DFT results

Compound, Symmetry, System, Functional, Remark, EA (semi-local DFT) [eV], Ionization potential (semilocal DFT) [eV], observed
tetragonal Ca3SnSe4(001), P4/mmm, -, r²SCAN+rVV10, from the mean of two faces 1.2 eV apart; about 0.5 eV less on a face of like energy, 3.37, 3.86, -
monoclinic Ag2Ga2TeSe3(001), C2, -, r²SCAN+rVV10, -, 4.63, 5.45, -
ilmenite-type ZnMnO3(0001), -, -, r²SCAN+rVV10, -, 4.06, 6.15, -
Ruddlesden–Popper Ba3Sn2O7(001), -, -, r²SCAN+rVV10, -, 1.41, 4.11, -
orthorhombic NaMnAsO4(010), Pnma, -, r²SCAN+rVV10, about 0.7 eV less on a face of like energy, 2.91, 4.71, -
tetragonal BeCdGe2As4(100), I-4, -, r2SCAN meta-GGA, -, 4.28, 4.92, -
TbO(OH), P21/m, (001) surface, r²SCAN+rVV10, 4f levels left out, 0.44, 4.92, -
chalcopyrite-type CuPN2(102), -, -, r²SCAN+rVV10, a learned potential puts a cut that couldn't be used 0.13 J/m² lower, 3.52, 5.60, -
tetragonal Ga2SiS(110), I-42d, -, r²SCAN+rVV10, -, 3.81, 5.45, -
wurtzite CdS, P63mc, (10-10) surface, r²SCAN+rVV10, -, 4.69, 6.34, "CdS (P63mc): electron affinity = 4.5 eV, ionisation energy = 7.21 eV"
Bi2OSe2, P4/nmm, (001) surface, r²SCAN+rVV10, -, 4.45, 5.34, -
orthorhombic Y3GaO6(110), Cmc2_1, -, r2SCAN meta-GGA, -, 1.16, 5.61, -
rhombohedral PbMgF6(01-12), R-3, -, r²SCAN+rVV10, -, 7.15, 11.17, -
tetragonal MgAl2GeN4(110), I-42m, -, r2SCAN meta-GGA, from the mean of two faces 0.8 eV apart, 2.20, 6.15, -
InAsS3, Cmc21, (010) surface, r²SCAN+rVV10, -, 4.89, 6.04, -
Wadsley–Roth Nb9VO25(100), -, -, r²SCAN+rVV10, -, 5.11, 7.67, -
Sm2Ti2O5S2, I4/mmm, (001) surface, r²SCAN+rVV10, 4f levels left out, 5.27, 6.44, -
trigonal La10MgTi7O30(11-20), P3, -, r²SCAN+rVV10, a learned potential puts a cut that couldn't be used 0.13 J/m² lower, 3.62, 6.31, -
rhombohedral MgHfO3(11-20), R3c, -, r²SCAN+rVV10, about 0.4 eV less on a face of like energy, 1.80, 7.70, -
Li2SrSiO4, P3121, (10-10) surface, r²SCAN+rVV10, -, -0.59, 4.73, -
orthorhombic BaPbGeO4(010), P2_12_12_1, -, r2SCAN meta-GGA, about 0.8 eV less on a face of like energy, 2.50, 6.50, -
monoclinic Ca2Ge3O8(31-1), C2/m, -, r²SCAN+rVV10, -, 3.25, 7.14, -
monoclinic AlNbO4, C2/m, (001) surface, r2SCAN meta-GGA, -, 3.54, 7.58, -
rhombohedral In2SnBr6(11-20), R3, -, r²SCAN+rVV10, -, 4.13, 6.55, -
monoclinic Ga2S3(010), Cc, -, r²SCAN+rVV10, -, 3.88, 6.21, -
trigonal Tl4V2O7(0001), P-3m1, -, r2SCAN meta-GGA, -, 2.27, 5.11, -
rhombohedral TlBiTe2(0001), R-3m, -, r²SCAN+rVV10, -, 3.46, 3.89, -
AlSiCN, P3m1, (11-20) surface, r²SCAN+rVV10, -, 1.98, 5.81, -
orthorhombic Sr2PaO4(110), Pbam, -, r2SCAN meta-GGA, -, 2.71, 2.91, -
PdAsSe, Pbcn, (100) surface, r²SCAN+rVV10, -, 4.92, 5.47, -
tetragonal ZnBeSi2N4(110), I-4, -, r²SCAN+rVV10, from the mean of two faces 0.9 eV apart, 2.67, 6.69, -
trigonal Sr2Bi2Te5(0001), P-3m1, -, r²SCAN+rVV10, -, 4.47, 5.27, -